DFT results

* PtNi3 (space group R-3m), +1.5% shear strain between [1-100] and [0001]: HSE06 (remark: doubtful) elastic strain energy -13.79 meV/atom, shearing stress (τ) 0.754 GPa
* ordered Mo0.75W0.25O3 (space group No. 8), (001) in-plane biaxial strain of -2.4%: vdW-DF elastic strain energy 7.559 meV/atom, mean in-plane stress (negative in compression) -3.581 GPa
* Mg2Si (space group Fm-3m), +1.5% biaxial strain in the (110) plane: PBEsol elastic strain energy 3.784 meV/atom, mean in-plane stress (negative in compression) 1.865 GPa
* AlBP2 (space group No. 115), (001) in-plane biaxial strain of -0.5%: PBEsol elastic strain energy 0.543 meV/atom, mean in-plane stress (negative in compression) -1.070 GPa
* tin(IV) sulfide (space group No. 227), -3.6% [001] uniaxial strain, lateral dimensions fixed: PBEsol elastic strain energy 6.507 meV/atom, tension-positive uniaxial stress -2.555 GPa
* Ca3S2Se (space group No. 164), ε_biax = -3.6% in the (10-10) plane, all other strains zero: r2SCAN elastic strain energy 31.00 meV/atom, mean in-plane stress (negative in compression) -6.063 GPa
* LiCdPTe4 (space group I-4), -2.4% uniaxial strain along [110], other dimensions held: LDA elastic strain energy 1.669 meV/atom, tension-positive uniaxial stress -0.699 GPa
* InAl3P2Sb2 (space group No. 8), (001) in-plane biaxial strain of +2%: SevenNet-0 (machine-learned potential) elastic strain energy 5.221 meV/atom, mean in-plane stress (negative in compression) 1.579 GPa
* ordered MgSe0.5Te0.5 (space group No. 160), (0001) in-plane biaxial strain of -1.2%: PBEsol elastic strain energy 1.932 meV/atom, mean in-plane stress (negative in compression) -0.870 GPa
* Sc3AsS2Se4 (space group No. 8), uniaxial [010] strain of +0.75%: MACE-MPA-0+D3(BJ) (machine-learned potential) elastic strain energy 0.360 meV/atom, tension-positive uniaxial stress 0.702 GPa
* RbKSb2S4 (space group No. 5), (001) in-plane biaxial strain of -0.8%: PET-OMat-S+D3(BJ) (machine-learned potential) elastic strain energy 0.481 meV/atom, mean in-plane stress (negative in compression) -0.327 GPa
* CdSiPBi (space group No. 24), +2.4% [010] uniaxial strain, lateral dimensions fixed: r2SCAN elastic strain energy 3.876 meV/atom, tension-positive uniaxial stress 1.914 GPa
* Li3ClI2 (space group No. 44), (001) in-plane biaxial strain of -1.5%: PBEsol elastic strain energy 0.613 meV/atom, mean in-plane stress (negative in compression) -0.245 GPa
* B3NP2 (space group No. 44), uniaxial [001] strain of +2.4%: PET-OMAD-S (machine-learned potential) elastic strain energy 5.986 meV/atom, tension-positive uniaxial stress 8.679 GPa
* Sc2AlN3 (space group No. 139), uniaxial [001] strain of +2.25%: vdW-DF-C09 elastic strain energy 5.381 meV/atom, tension-positive uniaxial stress 7.039 GPa
* KNbO3 (space group Amm2), +1.2% biaxial strain in the (001) plane: revTPSS elastic strain energy 3.275 meV/atom, mean in-plane stress (negative in compression) 3.736 GPa